First-principles data

Task: estimate the PBE0-D3(BJ)//ωB97X-D3(BJ) result for the gas-phase dissociative ionization e⁻ + InEt2Cl → InEtCl⁺ + C2H5 + 2 e⁻ (remark: not checked against measurements).
Answer: 0 K thermochemical threshold energy 9.08 eV

Task: estimate the B2GP-PLYP-D3(BJ)//ωB97X-D3(BJ) result for the gas-phase dissociative ionization e⁻ + BMeF2 → BMeF⁺ + F + 2 e⁻ (remark: not checked against measurements).
Answer: 0 K thermochemical threshold energy 14.24 eV